Compound & System & Method & Remark & Isotropic hyperfine parameter A_iso of ¹⁴N [MHz] & Nitrogen-14 anisotropic hyperfine parameter (A∥ − a)/2 [MHz] \\
\hline
aluminum nitride (AlN) & substitutional Mo impurity at the Al site (Mo_Al), charge 0, spin 1/2, about Cs symmetry, nucleus: N with 3 Al at 1.87 to 1.89 Å and 1 Mo at 1.98 Å, 1.98 Å from the atom with the most spin, mean of 2 alike & r2SCAN on HSE06 geometries & the ground state is unsure; in a test radical the isotropic part was over 25% off the all-electron value & 1.39 & 2.21 \\